Calculated properties

Task: estimate the r2SCAN result for a (110)-oriented cubic Ca6In2O surface [Fm-3m] (2 Ca termination above Ca2In2O).
Answer: outward displacement of the outermost Ca atoms relative to the slab centre -0.10 angstrom

Q: What does r2SCAN give for the (110) surface of TiNbC2 [P4/mmm] (ending in TiNbC2 over TiNbC2)?
A: The outward displacement of the outermost Nb atoms relative to the slab centre is -0.12 angstrom, the outward displacement of the outermost C atoms relative to the slab centre is 0.02 angstrom and the outward displacement of the outermost Ti atoms relative to the slab centre is -0.12 angstrom.

Q: What does r²SCAN+rVV10 give for a (110)-oriented orthorhombic ordered Mg0.5Cd0.5Te surface [Pmn21] (MgCdTe2 termination above MgCdTe2)?
A: The outward displacement of the outermost Te atoms relative to the slab centre is 0.23 angstrom, the outward displacement of the outermost Cd atoms relative to the slab centre is -0.68 angstrom and the outward displacement of the outermost Mg atoms relative to the slab centre is -0.68 angstrom.

Q: What does r²SCAN+rVV10 give for the (001) surface of GeBr2F10 [P21/c] (ending in half a plane of F over half a plane of F, Br, F, F, half a plane of F, F, Ge, F, half a plane of F and F)?
A: The outward displacement of the outermost F atoms relative to the slab centre is 0.05 angstrom.

Task: estimate the r²SCAN+U result for a (101)-oriented tetragonal Sr2MnTeO6 surface [I4/m] (a half-occupied layer of Mn termination above O).
Answer: outward displacement of the outermost Mn atoms relative to the slab centre -0.45 angstrom

Task: estimate the r²SCAN+rVV10 result for the (100) surface of PSe [P21/c] (ending in Se over PSe).
Answer: outward displacement of the outermost Se atoms relative to the slab centre 0.01 angstrom

Task: estimate the r2SCAN result for a (001)-oriented orthorhombic SrHg2 surface [Imma] (Sr termination above 2 Hg).
Answer: outward displacement of the outermost Sr atoms relative to the slab centre -0.38 angstrom

Q: What does r2SCAN give for a (001)-oriented Magnéli phase V7O13 surface (O termination above V2O, O and O)?
A: The outward displacement of the outermost O atoms relative to the slab centre is 0.33 angstrom.

Task: estimate the r2SCAN result for a (110)-oriented cubic ordered W0.25Mo0.75 surface [Fm-3m] (WMo3 termination above WMo3).
Answer: outward displacement of the outermost W atoms relative to the slab centre -0.11 angstrom and outward displacement of the outermost Mo atoms relative to the slab centre -0.08 angstrom

Q: What does r2SCAN give for a (111)-oriented triclinic Ba2CuTeO6 surface [P-1] (Ba termination above O)?
A: The outward displacement of the outermost Ba atoms relative to the slab centre is -0.30 angstrom.

Task: estimate the r2SCAN result for a (103)-oriented tetragonal U2O2Te surface [I4/mmm] (O termination above U).
Answer: outward displacement of the outermost O atoms relative to the slab centre -0.12 angstrom

Q: What does r2SCAN give for a (100)-oriented monoclinic Ca2Ge3O8 surface [C2/m] (Ca termination above 4 O)?
A: The outward displacement of the outermost Ca atoms relative to the slab centre is -0.33 angstrom.

Task: estimate the r2SCAN result for a (10-1)-oriented monoclinic Ni2VSn surface [C2/m] (a half-occupied layer of Ni termination above VSn).
Answer: outward displacement of the outermost Ni atoms relative to the slab centre -0.35 angstrom

Q: What does r2SCAN give for a (111)-oriented cubic Mn3AuN surface [Pm-3m] (a half-occupied layer of N termination above Mn3Au)?
A: The outward displacement of the outermost N atoms relative to the slab centre is -0.22 angstrom.

Q: What does r²SCAN+rVV10 give for a (20-1)-oriented monoclinic Ag2ZrTe3 surface [C2/m] (Te termination above Te and Zr)?
A: The outward displacement of the outermost Te atoms relative to the slab centre is -0.04 angstrom.

Q: What does r2SCAN give for a (010)-oriented monoclinic KLiYF5 surface [P21/c] (Li termination above F, F, K, F, F and F)?
A: The outward displacement of the outermost Li atoms relative to the slab centre is -0.64 angstrom.

Q: What does r2SCAN give for the (001) surface of ScRhGe [Pnma] (ending in Sc over Ge)?
A: The outward displacement of the outermost Sc atoms relative to the slab centre is -0.29 angstrom.

Q: What does r2SCAN give for a (10-11)-oriented hexagonal Sr(BF4)3 surface [P63/m] (a half-occupied layer of F termination above F (out of BF), F (out of BF), B (out of BF), F, B (out of BF), a half-occupied layer of F and 3 F) (remark: The work function lies outside the usual range, so it may be wrong)?
A: The outward displacement of the outermost F atoms relative to the slab centre is -0.52 angstrom.

Task: estimate the r2SCAN result for a (11-20)-oriented hexagonal Nb3AsTe3 surface [P63/m] (Te termination above NbTe2, Nb and Nb).
Answer: outward displacement of the outermost Te atoms relative to the slab centre -0.30 angstrom

Q: What does r²SCAN+rVV10 give for a (10-1)-oriented monoclinic CsAuCl4 surface [C2/c] (Cl termination above Cl and CsAu)?
A: The outward displacement of the outermost Cl atoms relative to the slab centre is 0.00 angstrom.

Task: estimate the r2SCAN result for a (10-10)-oriented hexagonal YAu2Ga surface [P63/mmc] (a half-occupied layer of Ga termination above YAu2).
Answer: outward displacement of the outermost Ga atoms relative to the slab centre 0.11 angstrom

Q: What does r²SCAN+rVV10 give for a (001)-oriented alpha-As2Te3 surface (As termination above Te)?
A: The outward displacement of the outermost As atoms relative to the slab centre is -0.20 angstrom.

Task: estimate the r2SCAN result for the (110) surface of Co5Al4Si [P4/mmm] (ending in Co5Al4Si over Co5Al4Si).
Answer: outward displacement of the outermost Al atoms relative to the slab centre 0.08 angstrom and outward displacement of the outermost Si atoms relative to the slab centre 0.09 angstrom

Task: estimate the r2SCAN result for a (211)-oriented cubic perovskite SrSiO3 surface (a half-occupied layer of O termination above SrSiO).
Answer: outward displacement of the outermost O atoms relative to the slab centre 0.28 angstrom

Task: estimate the r²SCAN+U result for a (001)-oriented orthorhombic WOF3 surface [P212121] (a half-occupied layer of F termination above W, OF, OF, W, 4 F and W).
Answer: outward displacement of the outermost F atoms relative to the slab centre 0.14 angstrom

Task: estimate the r²SCAN+rVV10 result for a (011)-oriented orthorhombic Ba3Al2P4 surface [Pnma] (Ba termination above AlP).
Answer: outward displacement of the outermost Ba atoms relative to the slab centre -0.17 angstrom

Q: What does r2SCAN give for a (10-11)-oriented Rh3In2S2 shandite surface (a half-occupied layer of RhIn termination above S)?
A: The outward displacement of the outermost In atoms relative to the slab centre is -0.26 angstrom and the outward displacement of the outermost Rh atoms relative to the slab centre is -0.07 angstrom.

Task: estimate the r2SCAN result for a (001)-oriented orthorhombic perovskite YInO3 surface (O termination above 2 O and Y).
Answer: outward displacement of the outermost O atoms relative to the slab centre -1.06 angstrom

Q: What does r2SCAN give for a (010)-oriented orthorhombic Sc5CP2 surface [Pbam] (Sc termination above P)?
A: The outward displacement of the outermost Sc atoms relative to the slab centre is -0.12 angstrom.

Q: What does r²SCAN+rVV10 give for a (130)-oriented orthorhombic Cs2SiAs2 surface [Ibam] (Cs termination above As and CsAs)?
A: The outward displacement of the outermost Cs atoms relative to the slab centre is -0.03 angstrom.

Task: estimate the r²SCAN+rVV10 result for the (102) surface of C6H6CdN10O2S [P-1] (ending in N over C2H2N).
Answer: outward displacement of the outermost N atoms relative to the slab centre -1.03 angstrom

Task: estimate the r2SCAN result for the (010) surface of Ti3ZnO [Cmcm] (ending in half a plane of O over Ti).
Answer: outward displacement of the outermost O atoms relative to the slab centre -0.19 angstrom